DFT results

When Cu solute substituting for Nb at the screw dislocation with Burgers vector 1/2⟨111⟩ in Nb (space group Im-3m, #229) (Burgers vector 1/2⟨111⟩, line along ⟨111⟩, one defect per 8.5 Å of line) is calculated with PBEsol, the Cu nearest-neighbour distance at the dislocation core is 2.67 Å, the Löwdin charge on Cu at the dislocation core is 0.62 e, the separation between the most favourable binding site and the centre of the dislocation core is 3.2 Å and the ΔV/V (Voronoi) of its most favorable site in the clean core is 0.8 %.